DFT results

| Formula | Symmetry | Theory | Result |
|---|---|---|---|
| Cs2AgGeCl5 | Cm | r2SCAN | density-of-states mass of the electrons 0.61 mₑ; electron mass in the lightest direction 0.38 mₑ; electron mass in the heaviest direction 4.16 mₑ; electrons' distance to the next band at their edge 0.82 eV; density-of-states mass of the holes 0.52 mₑ; hole mass in the lightest direction 0.24 mₑ |
| BaCS$_{3}$ | R3m, No. 160 | r2SCAN+rVV10 | density-of-states mass of the electrons 0.75 mₑ; electron mass in the lightest direction 0.61 mₑ; electron mass in the heaviest direction 1.54 mₑ; electrons' distance to the next band at their edge 1.93 eV; density-of-states mass of the holes 0.81 mₑ; hole mass in the lightest direction 0.54 mₑ |
| MgN$_{2}$Zn$_{2}$ | P-3m1, No. 164 | r2SCAN | density-of-states mass of the electrons 0.11 mₑ; electron mass in the lightest direction 0.11 mₑ; electron mass in the heaviest direction 0.12 mₑ; electrons' distance to the next band at their edge 3.11 eV; density-of-states mass of the holes 2.01 mₑ; hole mass in the lightest direction 0.84 mₑ |
| Mo$_{2}$Te$_{6}$W | P-6m2, No. 187 | r2SCAN+D4 | density-of-states mass of the electrons 2.24 mₑ; electrons' least distance to the next band, among the states near their edge 0.00 eV; electron mass in the lightest direction 0.60 mₑ; electrons' distance to the next band at their edge 0.00 eV; density-of-states mass of the holes 1.71 mₑ; holes' least distance to the next band, among the states near their edge 0.14 eV |
| γ-MnS | P63mc | r2SCAN | density-of-states mass of the electrons 3.20 mₑ; electron mass in the lightest direction 1.52 mₑ; electron mass in the heaviest direction 5.43 mₑ; electrons' distance to the next band at their edge 0.11 eV; density-of-states mass of the holes 6.59 mₑ; hole mass in the lightest direction 3.77 mₑ |
| NSi | Pbca, No. 61 | r2SCAN | density-of-states mass of the electrons 2.34 mₑ; electron mass in the lightest direction 1.08 mₑ; electron mass in the heaviest direction 1.54 mₑ; electrons' distance to the next band at their edge 0.20 eV; density-of-states mass of the holes 0.58 mₑ; hole mass in the lightest direction 0.27 mₑ |
| CrSeI | Pmmn | r2SCAN+rVV10 | density-of-states mass of the electrons 2.71 mₑ; electron mass in the lightest direction 0.25 mₑ; electron mass in the heaviest direction 15.88 mₑ; electrons' distance to the next band at their edge 0.07 eV; density-of-states mass of the holes 0.68 mₑ; hole mass in the lightest direction 0.11 mₑ |
| GeI$_{4}$Mg | P2/m, No. 10 | r2SCAN+rVV10 | density-of-states mass of the electrons 1.57 mₑ; electron mass in the lightest direction 0.27 mₑ; electron mass in the heaviest direction 5.95 mₑ; electrons' distance to the next band at their edge 0.52 eV; density-of-states mass of the holes 4.02 mₑ; hole mass in the lightest direction 0.68 mₑ |
| Al$_{2}$Ge$_{2}$Te$_{5}$ | P-3m1, No. 164 | r2SCAN+rVV10 | density-of-states mass of the electrons 0.65 mₑ; electron mass in the lightest direction 0.25 mₑ; electron mass in the heaviest direction 0.33 mₑ; electrons' distance to the next band at their edge 0.59 eV; density-of-states mass of the holes 2.43 mₑ; hole mass in the lightest direction 0.47 mₑ |
| CsNb$_{3}$O$_{10}$Pb$_{2}$ | P4/mmm, No. 123 | r2SCAN | density-of-states mass of the electrons 0.93 mₑ; electron mass in the lightest direction 0.31 mₑ; electrons' distance to the next band at their edge 0.10 eV; density-of-states mass of the holes 1.81 mₑ; hole mass in the lightest direction 0.52 mₑ; holes' distance to the next band at their edge 0.15 eV |
| Ca3SnSe4 | Pm-3m | r2SCAN+rVV10 | density-of-states mass of the electrons 0.61 mₑ; electron mass in the lightest direction 0.19 mₑ; electron mass in the heaviest direction 0.19 mₑ; electrons' distance to the next band at their edge 0.00 eV; density-of-states mass of the holes 0.03 mₑ; hole mass in the lightest direction 0.04 mₑ |
| AgAuBr$_{6}$Cs$_{2}$ | I4/mmm, No. 139 | r2SCAN+rVV10 | density-of-states mass of the electrons 2.13 mₑ; electron mass in the lightest direction 0.25 mₑ; electrons' distance to the next band at their edge 3.30 eV; density-of-states mass of the holes 0.96 mₑ; hole mass in the lightest direction 0.29 mₑ; hole mass in the heaviest direction 0.48 mₑ |
| delafossite CuN$_{2}$Ta | R-3m, No. 166 | r2SCAN+rVV10 | density-of-states mass of the electrons 1.44 mₑ; electron mass in the lightest direction 0.37 mₑ; electron mass in the heaviest direction 0.47 mₑ; electrons' distance to the next band at their edge 2.84 eV; density-of-states mass of the holes 0.63 mₑ; hole mass in the lightest direction 0.34 mₑ |
| BaMgO$_{6}$SrTe | F-43m, No. 216 | r2SCAN | density-of-states mass of the electrons 0.386 mₑ; electron mass in the lightest direction 0.394 mₑ; electron mass in the heaviest direction 0.394 mₑ; electrons' distance to the next band at their edge 2.76 eV; density-of-states mass of the holes 6.183 mₑ; hole mass in the lightest direction 2.034 mₑ |
| BiLiO$_{2}$ | Ibam, No. 72 | r2SCAN+D4 | density-of-states mass of the electrons 1.65 mₑ; electrons' least distance to the next band, among the states near their edge 0.00 eV; electron mass in the lightest direction 0.18 mₑ; electrons' distance to the next band at their edge 0.17 eV; density-of-states mass of the holes 3.39 mₑ; holes' least distance to the next band, among the states near their edge 0.20 eV |
| HfNI | Pmmn | r2SCAN | density-of-states mass of the electrons 1.23 mₑ; electron mass in the lightest direction in r2SCAN 0.29 mₑ; electrons' distance to the next band at their edge 1.68 eV; density-of-states mass of the holes 0.67 mₑ; hole mass in the lightest direction 0.18 mₑ; hole mass in the heaviest direction 1.72 mₑ |
| La2SnS5 | Pbam | r2SCAN | density-of-states mass of the electrons 0.19 mₑ; electron mass in the lightest direction 0.21 mₑ; electron mass in the heaviest direction 0.22 mₑ; electrons' distance to the next band at their edge 0.93 eV; density-of-states mass of the holes 1.24 mₑ; hole mass in the lightest direction 0.48 mₑ |
| AsCaPZn$_{2}$ | P3m1, No. 156 | r2SCAN | density-of-states mass of the electrons 1.18 mₑ; electron mass in the lightest direction 0.24 mₑ; electron mass in the heaviest direction 1.31 mₑ; electrons' distance to the next band at their edge 2.09 eV; density-of-states mass of the holes 0.65 mₑ; hole mass in the lightest direction 0.27 mₑ |
| PbZr(AsO4)2 | C2/m | r2SCAN | density-of-states mass of the electrons 0.95 mₑ; electron mass in the lightest direction 0.52 mₑ; electron mass in the heaviest direction 2.62 mₑ; electrons' distance to the next band at their edge 0.74 eV; density-of-states mass of the holes 2.85 mₑ; hole mass in the lightest direction 0.98 mₑ |
| AsGa$_{3}$S$_{3}$ | Pc, No. 7 | r2SCAN | density-of-states mass of the electrons 0.18 mₑ; electron mass in the lightest direction 0.15 mₑ; electron mass in the heaviest direction 0.27 mₑ; electrons' distance to the next band at their edge 0.24 eV; density-of-states mass of the holes 2.06 mₑ; hole mass in the lightest direction 0.57 mₑ |
| As$_{2}$Hg$_{5}$I$_{4}$ | Cc, No. 9 | r2SCAN+rVV10 | density-of-states mass of the electrons 0.13 mₑ; electron mass in the lightest direction 0.12 mₑ; electron mass in the heaviest direction 0.14 mₑ; electrons' distance to the next band at their edge 1.50 eV; density-of-states mass of the holes 5.71 mₑ; hole mass in the lightest direction 2.17 mₑ |
| Mo2BTeSe4 | P3m1 | r2SCAN+D4 | density-of-states mass of the electrons 1.51 mₑ; electrons' least distance to the next band, among the states near their edge 0.04 eV; electron mass in the lightest direction 0.53 mₑ; electrons' distance to the next band at their edge 0.04 eV; density-of-states mass of the holes 0.99 mₑ; holes' least distance to the next band, among the states near their edge 0.10 eV |
| trigonal LiNbO$_{3}$ | - | r2SCAN | density-of-states mass of the electrons 7.94 mₑ; electron mass in the lightest direction 1.23 mₑ; electron mass in the heaviest direction 1.90 mₑ; electrons' distance to the next band at their edge 0.52 eV; density-of-states mass of the holes 8.77 mₑ; hole mass in the lightest direction 3.24 mₑ |
| AsLi$_{5}$O$_{5}$ | C2/m, No. 12 | r2SCAN | density-of-states mass of the electrons 0.65 mₑ; electron mass in the lightest direction 0.50 mₑ; electron mass in the heaviest direction 1.07 mₑ; electrons' distance to the next band at their edge 2.38 eV; density-of-states mass of the holes 14.36 mₑ; hole mass in the lightest direction 1.31 mₑ |